Simulation summary

Formula & System & Method & Remark & Segregation energy at the most stable site, relative to a substitutional site in bulk Al (negative = favorable segregation) [eV] \\
\hline
Bi segregated at the Σ9 (221)[1-10] symmetric tilt grain boundary in fcc Al & 1 solute atom per 0.96 nm² & r2SCAN & this method missed its lab check & -0.85 \\